Calculated properties

With MACE-MPA-0 (machine-learned potential), we obtain for the (001) orthorhombic NiScP surface in Pnma (film thickness 7.0 Å) an E$_{surf}$ of 1.82 J/m^2.

Calculations on the (010) orthorhombic TiZr$_{2}$GeO$_{8}$ surface in Imm2 (film thickness 9.9 Å) with SevenNet-0 (machine-learned potential) yield an E$_{surf}$ of 0.65 J/m^2.

With r²SCAN, we obtain for the (10-11) surface of MgZn2N2 in P-3m1 (7.7 Å film) an E$_{surf}$ of 1.15 J/m^2.

With PBEsol+U, we obtain for the (001) surface of V2MoO6 in P42/mnm (16.5 Å film) (remark: doubtful: it includes the strain energy of another functional's geometry) an E$_{surf}$ of -0.69 J/m^2.

Calculations on the (100) tetragonal PtZr$_{2}$Si$_{2}$ surface in P4/mbm (film thickness 9.5 Å) with r²SCAN yield an E$_{surf}$ of 1.97 J/m^2.

With r²SCAN, we obtain for the (100) orthorhombic TeSe surface in P2$_{1}$2$_{1}$2$_{1}$ (film thickness 9.5 Å) (remark: doubtful: it includes the strain energy of another functional's geometry) an E$_{surf}$ of 0.10 J/m^2.

Calculations on the (100) surface of Pd5Sn in C2/m (4.1 Å film) with r²SCAN+SOC (remark: doubtful: it includes the strain energy of another functional's geometry) yield an E$_{surf}$ of 1.67 J/m^2.

Calculations on the (11-20) hexagonal SnAgLu surface in P6$_{3}$mc (film thickness 9.2 Å) with SOGGA (remark: doubtful: it includes the strain energy of another functional's geometry) yield an E$_{surf}$ of 1.36 J/m^2.

With SevenNet-l3i5+D3(BJ) (machine-learned potential), we obtain for the (11-20) rhombohedral OsBaF$_{6}$ surface in R-3 (film thickness 7.5 Å) an E$_{surf}$ of 0.38 J/m^2.

With GGA-PBEsol, we obtain for the (010) surface of Ga2AlPAs2 in Imm2 (5.9 Å film) an E$_{surf}$ of 0.74 J/m^2.

Calculations on the (11-20) surface of CaAu2AgAl2 in P-3m1 (4.4 Å film) with HSE (remark: doubtful: it includes the strain energy of another functional's geometry) yield an E$_{surf}$ of 1.00 J/m^2.

Calculations on the (101) tetragonal Cu$_{2}$BeI$_{4}$ surface in I-42m (film thickness 21.0 Å) with SevenNet-0 (machine-learned potential) yield an E$_{surf}$ of 0.06 J/m^2.

Calculations on the (010) monoclinic ordered Ga$_{0.8}$Al$_{0.2}$P$_{0.8}$Sb$_{0.2}$ surface in Cm (film thickness 3.9 Å) with SevenNet-l3i5 (machine-learned potential) yield an E$_{surf}$ of 0.53 J/m^2.

Calculations on the (010) orthorhombic CdS surface in Pmmn (film thickness 12.7 Å) with HSE yield an E$_{surf}$ of 0.26 J/m^2.

Calculations on the (11-20) rhombohedral GaLa$_{2}$Te surface in R-3m (film thickness 6.5 Å) with r²SCAN yield an E$_{surf}$ of 0.86 J/m^2.

With r²SCAN, we obtain for the (010) monoclinic AgCa$_{5}$ surface in C2/m (film thickness 7.7 Å) an E$_{surf}$ of 0.60 J/m^2.

With HSE12s, we obtain for the (110) tetragonal CrW$_{4}$V$_{5}$ surface in P4/mmm (film thickness 8.5 Å) (remark: doubtful: it includes the strain energy of another functional's geometry) an E$_{surf}$ of 3.29 J/m^2.

Calculations on the (001) orthorhombic PdRh$_{4}$ surface in Immm (film thickness 6.7 Å) with r²SCAN yield an E$_{surf}$ of 2.60 J/m^2.

With GGA-PBEsol, we obtain for the (010) orthorhombic AlCoNb surface in Pnma (film thickness 5.8 Å) an E$_{surf}$ of 2.37 J/m^2.

Calculations on the (11-20) rhombohedral Cu$_{2}$NiCo$_{4}$ surface in R-3m (film thickness 3.7 Å) with PET-OMat-S (machine-learned potential) yield an E$_{surf}$ of 2.28 J/m^2.

With PET-OMat-S (machine-learned potential), we obtain for the (001) orthorhombic Ir$_{6}$Hf$_{5}$Mg surface in Immm (film thickness 13.0 Å) an E$_{surf}$ of 1.79 J/m^2.

Calculations on the (100) tetragonal Au$_{3}$Hf$_{2}$ surface in P4/nmm (film thickness 3.5 Å) with GGA-PBEsol yield an E$_{surf}$ of 1.84 J/m^2.

Calculations on the (110) monoclinic TaMg$_{2}$N$_{3}$ surface in C2/c (film thickness 14.9 Å) with BLYP (remark: doubtful: it includes the strain energy of another functional's geometry) yield an E$_{surf}$ of 1.27 J/m^2.

With HSE, we obtain for the (11-20) rhombohedral PbHgO$_{3}$ surface in R-3 (film thickness 11.6 Å) (remark: doubtful: it includes the strain energy of another functional's geometry) an E$_{surf}$ of 0.66 J/m^2.

Calculations on the (110) cubic SnTe$_{2}$ surface in Pa-3 (film thickness 10.6 Å) with PET-MAD-S 1.6 (machine-learned potential) yield an E$_{surf}$ of 0.18 J/m^2.

Calculations on the (001) monoclinic Pd$_{2}$Sr$_{3}$Ge$_{4}$ surface in C2/m (film thickness 17.5 Å) with HISS (remark: doubtful: it includes the strain energy of another functional's geometry) yield an E$_{surf}$ of 0.84 J/m^2.

With r²SCAN, we obtain for the (010) orthorhombic NbZr$_{3}$HfN$_{5}$ surface in Imm2 (film thickness 9.0 Å) an E$_{surf}$ of 1.52 J/m^2.

Calculations on the (110) surface of SrPtIn4 in Cmcm (13.2 Å film) with r²SCAN yield an E$_{surf}$ of 0.82 J/m^2.

With GGA-PBEsol, we obtain for the (001) monoclinic Zn$_{2}$AuPd$_{8}$ surface in C2/m (film thickness 5.9 Å) an E$_{surf}$ of 1.83 J/m^2.

Calculations on BaAu2GeTe4(010) surface in I222 (film thickness 7.9 Å) with GGA-PBEsol yield an E$_{surf}$ of 0.20 J/m^2.

Calculations on the (110) tetragonal MgCa$_{2}$Ba surface in P4/mmm (film thickness 5.5 Å) with HSE (remark: doubtful: it includes the strain energy of another functional's geometry) yield an E$_{surf}$ of 0.40 J/m^2.

With r²SCAN+rVV10, we obtain for the (010) monoclinic BiRuSb surface in P2$_{1}$/c (film thickness 6.8 Å) (remark: doubtful: it includes the strain energy of another functional's geometry) an E$_{surf}$ of 1.20 J/m^2.